{"compound": "Cs3K3P2", "space_group": "R-3m", "method": "hybrid DFT (HSE06)", "heat of formation [eV atom⁻¹]": -0.03}
{"compound": "rhombohedral Be2S5Zn3", "space_group": "R3m", "method": "PET-MAD-S 1.6+D3(BJ) (machine-learned potential)", "Voigt–Reuss–Hill shear modulus [GPa]": 43.35, "Young's modulus (Voigt–Reuss–Hill average) [GPa]": 111.1, "C11 [GPa]": 146.9, "C12 [GPa]": 54.28, "C13 [GPa]": 45.84, "C33 [GPa]": 177.7}